First-principles data

(100) tetragonal Y2NBi surface in #129, t_film = 4.5 Å; HSE06 (remark: doubtful: it includes the strain energy of another functional's geometry); specific surface energy: 0.92 J/m^2
CoPt4 in I4/m, (110) surface, 8.6 Å film; HSE06 (remark: doubtful: it includes the strain energy of another functional's geometry); specific surface energy: 2.25 J/m^2
Mo2RuNi in I4/mmm, (100) surface, 7.6 Å film; PET-OMat-S (machine-learned potential); specific surface energy: 2.80 J/m^2
(100) orthorhombic GeSiCSn surface in #25, t_film = 9.0 Å; PBEsol; specific surface energy: 0.90 J/m^2
NbWMo2C2 in P21, (001) surface, 12.1 Å film; HSE06 (remark: doubtful: it includes the strain energy of another functional's geometry); specific surface energy: 3.46 J/m^2
(100) tetragonal BaCaTe4 surface in #125, t_film = 13.8 Å; N12 (remark: doubtful: it includes the strain energy of another functional's geometry); specific surface energy: 0.35 J/m^2
(110) tetragonal Ta5RhPt4 surface in #123, t_film = 7.9 Å; PET-MAD-S 1.6 (machine-learned potential); specific surface energy: 2.81 J/m^2
(010) monoclinic Ca2Pt2In surface in #15, t_film = 8.5 Å; HSE06 (remark: doubtful: it includes the strain energy of another functional's geometry); specific surface energy: 0.93 J/m^2
Hf2ZrSiC4 in P3m1, (11-20) surface, 8.7 Å film; PBEsol; specific surface energy: 1.77 J/m^2
(100) monoclinic PdAu2Sn6 surface in #12, t_film = 5.0 Å; HSE06 (remark: doubtful: it includes the strain energy of another functional's geometry); specific surface energy: 0.62 J/m^2
(001) rock salt AgCl surface in #225, t_film = 16.3 Å; PBEsol; specific surface energy: 0.20 J/m^2
La3B2N4 in Immm, (100) surface, 7.2 Å film; SevenNet-0 (machine-learned potential); specific surface energy: 0.74 J/m^2
(110) tetragonal Ca4Al2N surface in #141, t_film = 6.8 Å; LDA (remark: doubtful: it includes the strain energy of another functional's geometry); specific surface energy: 1.03 J/m^2
(100) tetragonal CaPdAgSi2 surface in #119, t_film = 10.5 Å; r²SCAN; specific surface energy: 1.17 J/m^2
(10-10) trigonal Rb2AgCoCl6 surface in #164, t_film = 5.9 Å; r²SCAN; specific surface energy: 0.13 J/m^2
SnGe2Te6 in C2/c, (110) surface, 8.7 Å film; LDA (remark: doubtful: it includes the strain energy of another functional's geometry); specific surface energy: 0.32 J/m^2
(110) tetragonal YScIn2N4 surface in #99, t_film = 4.7 Å; PET-MAD-S 1.6+D3(BJ) (machine-learned potential); specific surface energy: 1.22 J/m^2
(100) orthorhombic Cd2Zn3S2Se3 surface in #44, t_film = 6.0 Å; PET-OMAD-S+D3(BJ) (machine-learned potential); specific surface energy: 0.67 J/m^2
(11-20) rhombohedral Fe3CoNi surface in #160, t_film = 4.9 Å; PBEsol (remark: not the ground state); specific surface energy: 2.69 J/m^2
(110) tetragonal TaPt surface in #123, t_film = 9.9 Å; PBEsol; specific surface energy: 2.86 J/m^2
Ti4CoGe3 in I4/mcm, (101) surface, 8.8 Å film; HSE06 (remark: doubtful: it includes the strain energy of another functional's geometry); specific surface energy: 1.89 J/m^2
(11-20) rhombohedral Hf3RhS6 surface in #148, t_film = 12.1 Å; PBEsol; specific surface energy: 0.82 J/m^2
(001) orthorhombic NbRu6Al5 surface in #71, t_film = 12.7 Å; MACE-MPA-0 (machine-learned potential); specific surface energy: 2.19 J/m^2
(100) monoclinic BaSr4Ca8 surface in #12, t_film = 18.9 Å; LDA (remark: doubtful: it includes the strain energy of another functional's geometry); specific surface energy: 0.75 J/m^2